Bis(cyclopentadienyl)ruthenium adsorbed on NH₂-functionalized α-cristobalite SiO₂(101) (4.9 groups nm⁻²) (1.63 nm² cell, gas at 10 Pa) was studied in transition-state theory on HSE06-D3(BJ)//r²SCAN+rVV10 (remark: not checked against measurements; the slab has a lower form; the surface is metastable, as it has a lower form), where its log10 of the equilibrium fractional coverage by the intact molecule, ignoring reactions (250 °C) equals -5.2.

Within transition-state theory on HSE06-D3(BJ)//r²SCAN+rVV10, H2 adsorbed on amorphous WO3 with 4.1 OH per nm² (a model of tungsten's native oxide), carrying the product of O-H* + MoOF4 → O-MoOF3* + HF (1.46 nm² cell, gas at 10 Pa) (remark: not checked against measurements; one patch of a glass that a learned potential made; the precursor's own reaction is doubtful) is found to have a log10 of the equilibrium fractional coverage by the intact molecule, ignoring reactions (250 °C) of -7.8.

The reaction Ru(PhEt)(Et-chd) → Ru(Et-chd)* + PhEt* (Ru(PhEt)(Et-chd) = (1-ethyl-1,4-cyclohexadiene)(ethylbenzene)ruthenium) on Cu (111), bare (1.48 nm² cell) was studied in optB88-vdW//r²SCAN+rVV10 (remark: not checked against measurements), where its reaction energy (from the separated reactants to the adsorbed products) equals -1.53 eV.

The reaction MoOF4 → MoF4* + O* at a full inhibitor layer of butanethiol (bound by BuSH → C4H9S* + ½ H2; 6.1 per nm²), less one molecule per cell, on bare W(110) (1.48 nm² cell, gas at 10 Pa) was studied in transition-state theory on r²SCAN+rVV10 (remark: not checked against measurements; from a constrained structure, not a true saddle; the rate leaves out the wait in a deeper state, so may be far too fast; the reference layer relaxed to a lower form; the top may be a constrained point on the way into the layer; with estimated vibrations), where its log10 of the reverse rate constant in s⁻¹ (400 °C) equals -4.0 and its log10 of the reaction probability per collision (400 °C) equals 0.0.

Within rev-vdW-DF2//r²SCAN+rVV10, the reaction [C8H17S]* + Ru(tmm)(CO)3 → [C8H17S]Ru(tmm)(CO)2* + CO (Ru(tmm)(CO)3 = tricarbonyl(trimethylenemethane)ruthenium) at a full inhibitor layer of 1-octanethiol (bound by OctSH → C8H17S* + ½ H2; 5.7 per nm²), less one molecule per cell, on Ru (0001), bare (1.57 nm² cell) (remark: not checked against measurements; the reference layer relaxed to a lower form) is found to have a reaction energy (from the separated reactants to the separated products) of 0.69 eV.

Dimethylbis(methylcyclopentadienyl)hafnium adsorbed on a full inhibitor layer of acetylacetone (enol) (bound by Hacac + OH* → C5H7O2* + H2O; 3.3 per nm²), less one molecule per cell, on amorphous HfO2 with 6.7 OH per nm² (1.19 nm² cell, gas at 10 Pa) was studied in transition-state theory on rev-vdW-DF2//r²SCAN+rVV10 (remark: not checked against measurements; one patch of a glass that a learned potential made; with estimated vibrations), where its log10 of the equilibrium fractional coverage by the intact molecule, ignoring reactions (250 °C) equals -9.3.

Within RPBE//r²SCAN+rVV10, the reaction Hf(MeCp)2Me2 → Hf(MeCp)2Me* + Me* (Hf(MeCp)2Me2 = dimethylbis(methylcyclopentadienyl)hafnium) on Mo (110), bare (1.12 nm² cell) (remark: r2SCAN+rVV10 missed its lab check on barriers; from a constrained structure, not a true saddle; the adsorbed molecule has a nearly broken bond) is found to have an activation barrier (from the adsorbed state) of -0.16 eV.

The initial uptake of (tert-butyl)phosphine with no inhibitor on Si₀.₅Ge₀.₅(100) (2×1) with a single Cl on each atom of every dimer versus amorphous SiO₂, 4.1 OH/nm² (precursor at 10 Pa) was studied in transition-state theory on r²SCAN+rVV10 (no better than guessing on published processes) (remark: this method missed its lab check on sticking probabilities; first steps on ideal surfaces, not a film's selectivity; one patch of a glass that a learned potential made; the limits are for a further step that takes 1 s or no time; the slab has a lower form; this approach missed its lab check on selectivity; uptake on Cl-terminated SiGe may be too low; uptake on SiO2 may be too low), where its lower limit of log10 of the uptake rate on Cl-terminated SiGe over that on SiO2 (400 °C) equals 10.6, its lower limit of log10 of the uptake rate on Cl-terminated SiGe over that on SiO2 (500 °C) equals 9.4, its lower limit of log10 of the uptake rate on Cl-terminated SiGe over that on SiO2 (600 °C) equals 8.5, its upper limit of log10 of the uptake rate on Cl-terminated SiGe over that on SiO2 (400 °C) equals 12.6, its upper limit of log10 of the uptake rate on Cl-terminated SiGe over that on SiO2 (500 °C) equals 11.1 and its upper limit of log10 of the uptake rate on Cl-terminated SiGe over that on SiO2 (600 °C) equals 10.0.

Within transition-state theory on HSE06-D3(BJ)//r²SCAN+rVV10, the reaction MoF6 → MoF6* (in which the surface's Si-Ge bond parts) on OH/H-terminated Si₀.₅Ge₀.₅(100) (Si-OH and Ge-H on every dimer, alternating from side to side along the row) (1.22 nm² cell, gas at 10 Pa) (remark: r2SCAN+rVV10 missed its lab check on sticking probabilities; a spin crossing wasn't calculated; its electronic state is in doubt; one random arrangement of the alloy; the path was followed in a higher electronic state; with estimated vibrations) is found to have a log10 of the reaction probability per collision (250 °C) of 0.0.

Within transition-state theory on rev-vdW-DF2//r²SCAN+rVV10, bis(ethylcyclopentadienyl)ruthenium adsorbed on a full inhibitor layer of imidazole (bound by imidazole → C3H3N2* + ½ H2; 3.9 per nm²) on TiN(100) (clean surface) (1.78 nm² cell, gas at 10 Pa) (remark: not checked against measurements; with estimated vibrations) is found to have a log10 of the equilibrium fractional coverage by the intact molecule, ignoring reactions (250 °C) of -7.3.

Within transition-state theory on HSE06-D3(BJ)//r²SCAN+rVV10, the reaction MoOF3* + H2 → MoHF3(OH)* on O-MoOF₃*-bearing amorphous Al₂O₃ surface with 7.2 OH per nm², made by O-H* + MoOF₄ → O-MoOF₃* + HF (1.11 nm² cell, gas at 10 Pa) (remark: not checked against measurements; a lower path may exist; one patch of a glass that a learned potential made; the slab has a lower form; with estimated vibrations) is found to have a log10 of the rate constant of the reaction from the adsorbed state in s⁻¹ (250 °C) of -10.6.

Within RPBE//r²SCAN+rVV10, the reaction RuCpEt(CO)2 → RuC9H10O2* (in which its C bonds to the surface's N; RuCpEt(CO)2 = dicarbonyl(cyclopentadienyl)(ethyl)ruthenium) on bare cubic TaN(100), distorted (1.54 nm² cell) (remark: r2SCAN+rVV10 missed its lab check on barriers; a structure isn't fully relaxed; its electronic state is in doubt; the ideal slab's distortion is peculiar to this cell) is found to have an activation barrier (from the adsorbed state) of 1.27 eV and a transition-state energy (relative to the separated reactants) of 0.73 eV.

The initial uptake of (cyclopentadienyl)tris(dimethylamido)hafnium with no inhibitor on bare Cu(111) versus 4H-SiC(0001), with one H on each top Si atom (precursor at 10 Pa) was studied in transition-state theory on rev-vdW-DF2//r²SCAN+rVV10 (no better than guessing on published processes) (remark: this method missed its lab check on sticking probabilities; first steps on ideal surfaces, not a film's selectivity; this approach missed its lab check on selectivity; uptake on Cu(111) may be too high; uptake on H-terminated SiC is rough), where its log10 of the uptake rate on Cu(111) over that on H-terminated SiC (150 °C) equals 22.2, its log10 of the uptake rate on Cu(111) over that on H-terminated SiC (250 °C) equals 18.3 and its log10 of the uptake rate on Cu(111) over that on H-terminated SiC (350 °C) equals 15.6.

The reaction [C5H4N]H* + HfCl4 → [C5H4N]HfCl3* + HCl at a full inhibitor layer of pyridine (bound by pyridine → C5H4N* + H*; 2.0 per nm²) on amorphous MoO₃ with 4.1 OH/nm² (model of the native oxide on Mo) (1.46 nm² cell) was studied in r²SCAN+rVV10 (remark: not checked against measurements; from a constrained structure, not a true saddle; one patch of a glass that a learned potential made), where its transition-state energy (relative to the separated reactants) equals 0.31 eV.

Within transition-state theory on rev-vdW-DF2//r²SCAN+rVV10, the reaction Ru(dmbd)(CO)3 → Ru(dmbd)(CO)2* + CO (Ru(dmbd)(CO)3 = tricarbonyl(2,3-dimethylbutadiene)ruthenium) on amorphous Si2N2O with 1.7 NH2, 3.4 OH and 3.4 NH per nm² (1.18 nm² cell, gas at 10 Pa) (remark: this method missed its lab check on sticking probabilities; its edge-sharing tetrahedra may be unusually reactive; one patch of a glass that a learned potential made; the slab has a lower form) is found to have a Arrhenius activation energy of the reaction from the adsorbed state (250 °C) of 1.64 eV, a log10 of the rate constant of the reaction from the adsorbed state in s⁻¹ (250 °C) of -2.5, a log10 of the reverse rate constant in s⁻¹ (250 °C) of 10.6 and a log10 of the reaction probability per collision (250 °C) of -15.6.

The reaction CoCp(CO)2 → C7H4CoO2* + H* (by C-H scission; CoCp(CO)2 = dicarbonyl(cyclopentadienyl)cobalt) on Co (0001), bare (0.84 nm² cell) was studied in RPBE//r²SCAN+rVV10 (remark: r2SCAN+rVV10 missed its lab check on barriers), where its activation barrier (from the adsorbed state) equals 1.08 eV and its transition-state energy (relative to the separated reactants) equals 0.52 eV.